Calculations on Sr$_{3}$Ni$_{2}$In$_{3}$ (No. 63) with r2SCAN meta-GGA yield an interband part of Im ε(ω) at a photon energy of 0.5 eV of 86, an interband part of Im ε(ω) at a photon energy of 0.75 eV of 48, an interband part of Im ε(ω) at a photon energy of 1 eV of 31, an interband part of Im ε(ω) at a photon energy of 1.25 eV of 19, an interband part of Im ε(ω) at a photon energy of 1.5 eV of 15 and an interband part of Im ε(ω) at a photon energy of 2 eV of 13.
With r²SCAN+rVV10, we obtain for KTlGa$_{2}$Br$_{8}$ (No. 148) a minimum gallium–bromine bond distance d$_{min}$ of 2.32 angstrom, a minimum potassium–bromine bond distance d$_{min}$ of 3.30 angstrom and a minimum thallium–bromine bond distance d$_{min}$ of 3.57 angstrom.
Calculations on Nb8W (I4/mmm) with r2SCAN meta-GGA yield a bulk resistivity times mean free path along the axis where the product is largest of 6.11 ×10⁻¹⁶ Ω m².
With r2SCAN meta-GGA, we obtain for LiUO2(BO3) (P21/c) an elastic stiffness constant C$_{46}$ of -0.5 GPa.
Calculations on SrRhZn2 (R-3m) with r2SCAN meta-GGA yield a Sr 4d contribution to N(E$_{F}$) in states per eV per Sr atom of 0.47, a Rh 4d contribution to N(E$_{F}$) in states per eV per Rh atom of 0.42 and a Zn 3d contribution to N(E$_{F}$) in states per eV per Zn atom of 0.011.
With r²SCAN with spin–orbit coupling, we obtain for Cr$_{2}$Pd$_{9}$Zn (No. 123) a magnetocrystalline anisotropy energy per unit volume of -0.35 MJ/m³ and a magnetocrystalline anisotropy energy of -0.19 meV per magnetic atom.
Calculations on ScZr$_{2}$Ru$_{2}$ (No. 63) with r2SCAN meta-GGA yield a volume-specific absorption cross-section σ$_{abs}$/V of a small sphere in H₂O (400–700 nm) of 12 μm²/μm³ and a volume-specific absorption cross-section σ$_{abs}$/V of a small sphere in H₂O (700–1350 nm) of 4.2 μm²/μm³.
With r2SCAN meta-GGA, we obtain for Ta4Pd (Fmmm) an elastic stiffness constant C$_{44}$ of 27.9 GPa, an elastic stiffness constant C$_{55}$ of 103 GPa and an elastic stiffness constant C$_{66}$ of 71.7 GPa.
With HSE06 hybrid DFT, we obtain for Cs2Mn3Te4 (Ibam) a computed lowest direct bandgap of 2.89 eV and a computed band gap with SOC of 2.69 eV.
With r2SCAN meta-GGA, we obtain for GdY$_{3}$(PO$_{4}$)$_{4}$ (No. 8) an elastic stiffness constant C$_{44}$ of 49.2 GPa, an elastic stiffness constant C$_{55}$ of 111 GPa, an elastic stiffness constant C$_{66}$ of 41.5 GPa, an elastic stiffness constant C$_{15}$ of 19.4 GPa, an elastic stiffness constant C$_{25}$ of 34.0 GPa and an elastic stiffness constant C$_{35}$ of 29.4 GPa.
Calculations on LaPuBr5 (P21/m) with r²SCAN+rVV10 yield an effective mass of electrons of 3.20 m0.
Calculations on YSc$_{3}$Ir$_{2}$ (No. 26) with r2SCAN meta-GGA yield a bulk resistivity times mean free path along the axis where the product is largest of 27.8 ×10⁻¹⁶ Ω m².